Calculated properties

When Be/Hf co-doped zinc-blende AlN (16.7% Be and 16.7% Hf, as fractions of cation sites) (stress-free, Al$_{32}$Be$_{8}$Hf$_{8}$N$_{48}$ SQS supercell, one configuration) is calculated with r2SCAN (remark: not checked against measurements), the lattice constant a is 4.413 Å.

When one bismuth atom on an unsupported 1H-phase WSe$_{2}$ monolayer with one selenium vacancy on the upper side (binding site reached from above, in-plane periodic sheet, 80 atoms per cell excluding the adatom) is calculated with HSE06+rVV10 on r²SCAN+rVV10 geometries, the highest filled level relative to the vacuum (on the atom's side) is -5.41 eV and the lowest empty level relative to the vacuum (on the atom's side) is -4.85 eV.

We ran B2GP-PLYP-D3(BJ)//ωB97X-D3(BJ) on the RuI + O⁻ channel of DEA to gaseous RuOI (remark: not checked against measurements; a ground state's spin is unsure) and found that its thermochemical threshold energy at 0 K is 3.54 eV.

When the [VO(O$_{2}$)$_{2}$(H$_{2}$O)]⁻ anion in water (roughly pentagonal pyramidal, singlet, ligand bound by 4 O; ligand, in any protonation state: peroxide) is calculated with B3LYP-D4/C-PCM with 12 explicit outer waters, the mean bond length from V to the ligand's O is 1.882 Å, the mean bond length from V to oxo is 1.593 Å, the mean bond length from V to water is 2.023 Å, the number of hydrogen bonds donated to the outer waters is 2 and the number of hydrogen bonds accepted from the outer waters is 7.

When the gas-phase reaction GeBr3 → GeBr2 + Br is calculated with a collision-limit estimate on r²SCAN-D4//PBE0-D3(BJ) (remark: not checked against measurements), the log10 of an upper bound on the high-pressure rate constant in s⁻¹ (200 °C) is -1.7, the log10 of an upper bound on the high-pressure rate constant in s⁻¹ (300 °C) is 1.5 and the log10 of an upper bound on the high-pressure rate constant in s⁻¹ (400 °C) is 3.7.

We ran rev-vdW-DF2 on the reaction NiCp(NO)* → Ni(cyclo[CCHCHCHCH])(NO)* + H* on Ni-terminated δ-Ni2Si(100) (axes b < a < c) (remark: this method missed its lab check) and found that its activation barrier from the adsorbed reactant is 1.07 eV and its energy of the transition state relative to the gas-phase reactant is -1.87 eV.

When Zr3Si (P42/n) is calculated with rev-vdW-DF2, the volume is 20.4 Å³ per atom.

When a Zn atom (bonded to 4 O; 3.33 Å from the defect) at an O vacancy (charge 0; the missing O was bonded to 2 In and 2 Zn; nearest metals In at 1.7 Å, Zn at 2.2 Å, In at 2.4 Å, Zn at 2.6 Å and Zn at 3.3 Å) in a-InZnO (In:Zn = 2:1) is calculated with r2SCAN (remark: not checked against measurements; a learned potential made the glass; with the core hole its sign may differ), the initial-state Zn 1s binding-energy shift (relative to its element's mean in the defect-free film) is 0.25 eV and the initial-state Zn 1s binding-energy shift (relative to the same atom without the defect) is 0.05 eV.

We ran r²SCAN on HSE06 geometries on yttrium replacing silicon ($\mathrm{Y_{Si}}$) in α-quartz SiO$_{2}$ (charge 0, spin 1/2, about C1 symmetry, nucleus: Si with 4 O at 1.60 to 1.61 Å, 3.53 Å from the atom with the most spin) and found that its net spin on the atom (in its Voronoi cell) is 0.000 electrons.

We ran transition-state theory on r²SCAN+rVV10 on the reaction B-O + H2O → B-OH + H-O of one molecule with one B-O bond in borophosphosilicate glass (BPSG) with 3 B and 2 P atoms per 14 Si atoms (Si$_{28}$B$_{6}$P$_{4}$O$_{75}$ cell) (one site selected for a low-lying product, d(B–O) = 1.36 Å, ∠B–O–Si = 149°, attacked B with 3 O neighbors, leaving O with 1 B and 1 Si) (remark: not checked against measurements; the glass is a bond-switching model; no tunnelling or back reaction) and found that its log10 of the prefactor in s⁻¹ (including the zero-point term, 25 °C) is 13.5, its log10 of the rate constant in s⁻¹ (once the molecule is beside the bond, 400 °C) is 3.2, its log10 of the rate per bond in s⁻¹ (in equilibrium with the gas at 1 bar, 400 °C) is 0.1, its log10 of the prefactor in s⁻¹ (including the zero-point term, 400 °C) is 12.5, its log10 of the rate constant in s⁻¹ (once the molecule is beside the bond, 900 °C) is 6.8 and its log10 of the rate per bond in s⁻¹ (in equilibrium with the gas at 1 bar, 900 °C) is 2.2.

When a 3-atom Pt cluster on bare ZrN(100) (lowest form found, unreacted with the surface) is calculated with r²SCAN+rVV10 (remark: this method missed its lab check), the binding energy per atom against isolated adatoms (positive if bound) is 0.31 eV, the energy per atom relative to the bulk metal is 0.49 eV and the binding energy per atom against free atoms (positive if bound) is 5.62 eV.

When an O atom (bonded to 1 In, 1 Ga and 2 Zn; 3.03 Å from the defect) at an O vacancy (charge 0; the missing O was bonded to 2 In and 1 Ga; nearest metals In at 1.5 Å, Ga at 1.7 Å, In at 2.5 Å, Zn at 3.2 Å and In at 3.5 Å) in amorphous InGaZnO4 of low density (5.53 g/cm³) is calculated with r2SCAN (remark: such values missed their lab check; a learned potential made the glass), the quadrupole coupling C_Q of ¹⁷O is 3.00 MHz and the field-gradient asymmetry η is 0.65.

When a surface Ru atom (bonded to 9 Ru, and to Hf of the adsorbate; level with the adsorbate-free surface's top heavy atom) beside intact adsorbed HfI4 on pristine ruthenium (0001) substrate (adsorbate coverage of 0.99 per nm²) is calculated with r²SCAN on r²SCAN+rVV10 geometries (remark: partly dissociated, with a bond stretched by over 18%), the Bader charge of Ru (ground state) is -0.20 e and the Bader charge of Ru (with the core hole, counting its charge) is -0.47 e.

We ran r²SCAN+rVV10 on a free-standing (001) film of 6 cation layers cut from monoclinic (P21/c) HfO2 (2×1 cell, bare, doped with 2 Y for Hf and 1 O vacancy per 53 Å² cell, dopants in the outermost cation layer) (remark: not checked against measurements) and found that its mean effective coordination number of Y is 4.65, its mean bond length of Y is 2.214 Å, its mean Bader charge of Y is 2.21 e, its shortest distance from Y to Y is 4.11 Å, its shortest distance from Y to O vacancy is 2.26 Å and its mean change in the bond vectors far from the dopants is 0.02 Å.

We ran HISS on a Ga dangling bond back-bonded to three N atoms near the interface of SiO$_{2}$ on the polar faces of GaN (0.7 Å into the GaN from its (0001) gallium-face interface with SiO$_{2}$ (interface 1)) (remark: one site in one model; the same calculation in HSE06 failed its lab check on Si and SiC) and found that its transition level above valence band of GaN (+1/0) is 3.48 eV.

We ran harmonic transition-state theory on RPBE//rev-vdW-DF2 on BH(a) → B(a) + H(a) on the Ir(211) surface predosed with fluorine to a coverage of 14.6 atoms/nm² (lateral cell area: 1.09 nm²) (remark: the layer rearranges into a higher form than its reference, and a lower one may exist; the layer has a lower arrangement that the search missed; the layer rearranges into a lower form than its reference) and found that its log10 of the forward rate constant in s⁻¹ (200 °C) is 0.3, its log10 of the forward rate constant in s⁻¹ (300 °C) is 2.5 and its log10 of the forward rate constant in s⁻¹ (400 °C) is 4.1.